a single Pb adatom on the Rh(111) surface was studied in r2SCAN+rVV10 (remark: this method missed its lab check on barriers; the slab's magnetism may be an artefact), where its adatom migration barrier for hopping in the most favourable direction equals 0.091 eV.
a single W atom adsorbed on a pseudomorphic Nb bilayer on Mo(110) was studied in GGA-PBEsol (remark: not checked against measurements; the added element's arrangement is assumed), where its adatom migration barrier for hopping in the most favourable direction equals 0.409 eV.
Within GGA-PBEsol, a single F adatom on the Ag(110) surface (remark: the same calculation in r2SCAN+rVV10 missed its lab check on barriers) is found to have an adatom migration barrier for hopping in the most favourable direction of 0.095 eV.
a lone Zn ad-atom directly on InAs(110), with no layer in between was studied in GGA-PBEsol (remark: the same calculation in r2SCAN+rVV10 missed its lab check on barriers), where its adatom migration barrier for hopping in the most favourable direction equals 0.407 eV and its hopping diffusion barrier along the second easiest direction equals 0.680 eV.